Simulation summary

We ran r²SCAN on Mn2CoH6 (space group Fm-3m) and found that its ΔEf is -0.07 eV/atom. We ran r2SCAN+rVV10 with HSE06 band edges on Fm-3m CaF2(111) on P3121 BiPO4(0001) and found that its valence-band offset (film minus the substrate) is -2.29 eV and its conduction-band offset (film minus the substrate) is 2.11 eV. We ran r²SCAN on LiTa6C6F2 (space group P-4m2) and found that its ΔEf is -1.20 eV/atom. When the tetragonal SnO2(100)/tetragonal BaS3(001) interface is calculated with r2SCAN+rVV10, the ideal work of separation is 1.01 J/m², the shortest distance across the interface is 2.59 Å and the interface dipole Δ is 0.947 eV. When monolayer TiS3 on ZrSiS is calculated with r2SCAN+rVV10 with HSE06 band edges (remark: this method failed a lab check: a barrier's change between two contacts, against spectra), the n-SBH is 0.324 eV and the p-SBH is 0.791 eV. We ran r2SCAN+rVV10 on the cubic YbHg(111)/zinc-blende AlSb(111)A interface, coincidence cell 3 and found that its shortest distance across the interface is 2.91 Å and its interface dipole Δ is -1.40 eV. We ran r2SCAN+rVV10 on the cubic ZnGa2O4(100)/cubic SrZrO3(100) interface and found that its ideal work of separation is 2.07 J/m², its shortest distance across the interface is 1.88 Å and its interface dipole Δ is 2.12 eV. When A15 W3Si (space group Pm-3n) is calculated with r²SCAN, the shear elastic modulus is 154 GPa and the E-modulus is 394 GPa.